Computed values

## Mg2SSe (space group P-4m2), -1.2% strain applied along the [001] axis
PET-MAD-S 1.6 (machine-learned potential) results
energy relative to the unstrained cell: 0.291 meV/atom
uniaxial stress, positive in tension: -0.323 GPa

## HfCdGa2 (space group C2/m)
HSE06 results
volume: 18.1 Å³ per atom